Computed values

- In3Au4MgBa2 (P-4m2, #115): r2SCAN bare conduction-electron plasma energy E_p 4.13 eV, minimum Drude plasma frequency over polarization directions 3.99 eV, lowest plasmon frequency 8.63 eV, LSPR quality factor −ε′/ε″ (λ = 633 nm) 0.49, solar energy absorption of an opaque layer 35 %, T_lum (film thickness 10 nm) 27 %
- Ti2Ge3Si (C2221, #20): r2SCAN bare conduction-electron plasma energy E_p 5.01 eV, minimum Drude plasma frequency over polarization directions 4.85 eV, lowest plasmon frequency 18.78 eV, solar energy absorption of an opaque layer 44 %, T_lum (film thickness 10 nm) 21 %, width of the photon-energy range with hyperbolic dispersion 0.00 eV
- Ir3Sr2 (Cmce, #64): r2SCAN bare conduction-electron plasma energy E_p 3.83 eV, minimum Drude plasma frequency over polarization directions 0.71 eV, lowest plasmon frequency 9.49 eV, LSPR quality factor −ε′/ε″ (λ = 633 nm) 0.02, solar energy absorption of an opaque layer 46 %, T_lum (film thickness 10 nm) 28 %
- Al6Pd4La (P-6m2, #187): r2SCAN bare conduction-electron plasma energy E_p 4.75 eV, minimum Drude plasma frequency over polarization directions 3.93 eV, LSPR quality factor −ε′/ε″ (λ = 633 nm) 0.45, solar energy absorption of an opaque layer 35 %, T_lum (film thickness 10 nm) 29 %, interband ε_2 averaged over 800–2500 nm 44
- ScMo2 (P63/mmc): r2SCAN bare conduction-electron plasma energy E_p 4.89 eV, minimum Drude plasma frequency over polarization directions 3.71 eV, lowest plasmon frequency 10.21 eV, LSPR quality factor −ε′/ε″ (λ = 633 nm) 0.45, solar energy absorption of an opaque layer 33 %, T_lum (film thickness 10 nm) 20 %
- InBi3Ba4O12 (Im-3m, #229): r2SCAN bare conduction-electron plasma energy E_p 2.16 eV, lowest plasmon frequency 1.47 eV, extent of the optically clear region above the plasmon energy 0.91 eV, solar energy absorption of an opaque layer 71 %, T_lum (film thickness 10 nm) 90 %, interband ε_2 averaged over 800–2500 nm 7.5
- MnV6Si (Pm-3, #200): r2SCAN bare conduction-electron plasma energy E_p 2.95 eV, lowest plasmon frequency 21.37 eV, LSPR quality factor −ε′/ε″ (λ = 633 nm) 0.22, solar energy absorption of an opaque layer 34 %, T_lum (film thickness 10 nm) 15 %, interband ε_2 averaged over 800–2500 nm 73
- La4P2Cl3 (P-3m1, #164): r2SCAN+rVV10 bare conduction-electron plasma energy E_p 3.12 eV, minimum Drude plasma frequency over polarization directions 0.14 eV, lowest plasmon frequency 1.88 eV, extent of the optically clear region above the plasmon energy 0.28 eV, solar energy absorption of an opaque layer 55 %, T_lum (film thickness 10 nm) 84 %
- Y3Zr3NbN8 (R-3m): r2SCAN bare conduction-electron plasma energy E_p 4.34 eV, lowest plasmon frequency 1.67 eV, extent of the optically clear region above the plasmon energy 0.00 eV, solar energy absorption of an opaque layer 58 %, T_lum (film thickness 10 nm) 85 %, width of the photon-energy range with hyperbolic dispersion 0.00 eV
- Rh3CuIn4 (I4/mmm): r2SCAN bare conduction-electron plasma energy E_p 4.78 eV, minimum Drude plasma frequency over polarization directions 4.62 eV, lowest plasmon frequency 12.46 eV, LSPR quality factor −ε′/ε″ (λ = 633 nm) 0.19, solar energy absorption of an opaque layer 43 %, T_lum (film thickness 10 nm) 39 %
- Y2Ru2Sn (C2/c): r2SCAN bare conduction-electron plasma energy E_p 2.09 eV, minimum Drude plasma frequency over polarization directions 1.75 eV, lowest plasmon frequency 13.72 eV, solar energy absorption of an opaque layer 44 %, T_lum (film thickness 10 nm) 20 %, width of the photon-energy range with hyperbolic dispersion 0.00 eV
- NaCl-type AmN: r2SCAN bare conduction-electron plasma energy E_p 3.63 eV, solar energy absorption of an opaque layer 63 %, T_lum (film thickness 10 nm) 65 %, interband ε_2 averaged over 800–2500 nm 8.7
- InIrRhZr (F-43m, #216): r2SCAN bare conduction-electron plasma energy E_p 4.10 eV, lowest plasmon frequency 13.98 eV, solar energy absorption of an opaque layer 50 %, T_lum (film thickness 10 nm) 34 %, interband ε_2 averaged over 800–2500 nm 24
- La3Pd2Zn4 (C2/m): r2SCAN bare conduction-electron plasma energy E_p 3.85 eV, minimum Drude plasma frequency over polarization directions 3.28 eV, lowest plasmon frequency 11.76 eV, LSPR quality factor −ε′/ε″ (λ = 633 nm) 1.3, solar energy absorption of an opaque layer 32 %, T_lum (film thickness 10 nm) 43 %
- GaIrTa (P-6m2, #187): r2SCAN bare conduction-electron plasma energy E_p 5.96 eV, minimum Drude plasma frequency over polarization directions 4.95 eV, lowest plasmon frequency 13.84 eV, solar energy absorption of an opaque layer 47 %, T_lum (film thickness 10 nm) 21 %, width of the photon-energy range with hyperbolic dispersion 0.00 eV
- La2InAl (Imm2): r2SCAN bare conduction-electron plasma energy E_p 3.57 eV, minimum Drude plasma frequency over polarization directions 3.34 eV, lowest plasmon frequency 11.99 eV, LSPR quality factor −ε′/ε″ (λ = 633 nm) 0.17, solar energy absorption of an opaque layer 40 %, T_lum (film thickness 10 nm) 20 %
- PtSr (Cmcm, #63): r2SCAN bare conduction-electron plasma energy E_p 1.69 eV, minimum Drude plasma frequency over polarization directions 1.11 eV, lowest plasmon frequency 6.78 eV, solar energy absorption of an opaque layer 55 %, T_lum (film thickness 10 nm) 36 %, width of the photon-energy range with hyperbolic dispersion 0.00 eV
- Cu2Pd5Te (I4/mmm, #139): r2SCAN bare conduction-electron plasma energy E_p 2.77 eV, minimum Drude plasma frequency over polarization directions 2.70 eV, LSPR quality factor −ε′/ε″ (λ = 633 nm) 0.43, solar energy absorption of an opaque layer 36 %, T_lum (film thickness 10 nm) 25 %, width of the photon-energy range with hyperbolic dispersion 0.00 eV
- Ga4RhLa (Pmma, #51): r2SCAN bare conduction-electron plasma energy E_p 2.56 eV, minimum Drude plasma frequency over polarization directions 2.27 eV, lowest plasmon frequency 14.05 eV, solar energy absorption of an opaque layer 41 %, T_lum (film thickness 10 nm) 14 %, width of the photon-energy range with hyperbolic dispersion 0.00 eV
- Co6HoGe6 (P6/mmm, #191): r2SCAN bare conduction-electron plasma energy E_p 2.20 eV, lowest plasmon frequency 19.19 eV, solar energy absorption of an opaque layer 47 %, T_lum (film thickness 10 nm) 26 %, interband ε_2 averaged over 800–2500 nm 43
- Ta2V3Mn (R-3m): r2SCAN bare conduction-electron plasma energy E_p 3.92 eV, minimum Drude plasma frequency over polarization directions 3.73 eV, lowest plasmon frequency 21.51 eV, solar energy absorption of an opaque layer 39 %, T_lum (film thickness 10 nm) 10 %, width of the photon-energy range with hyperbolic dispersion 0.00 eV
- Ga16Co3Sc4 (P4/mmm, #123): r2SCAN bare conduction-electron plasma energy E_p 2.75 eV, minimum Drude plasma frequency over polarization directions 1.66 eV, lowest plasmon frequency 14.95 eV, solar energy absorption of an opaque layer 42 %, T_lum (film thickness 10 nm) 15 %, width of the photon-energy range with hyperbolic dispersion 0.00 eV
- PtHf3C (Cmcm, #63): r2SCAN bare conduction-electron plasma energy E_p 2.97 eV, minimum Drude plasma frequency over polarization directions 1.73 eV, lowest plasmon frequency 16.15 eV, LSPR quality factor −ε′/ε″ (λ = 633 nm) 0.12, solar energy absorption of an opaque layer 45 %, T_lum (film thickness 10 nm) 28 %
- Al3Sc2 (Fdd2, #43): r2SCAN bare conduction-electron plasma energy E_p 3.18 eV, minimum Drude plasma frequency over polarization directions 2.64 eV, lowest plasmon frequency 14.58 eV, LSPR quality factor −ε′/ε″ (λ = 633 nm) 0.34, solar energy absorption of an opaque layer 41 %, T_lum (film thickness 10 nm) 30 %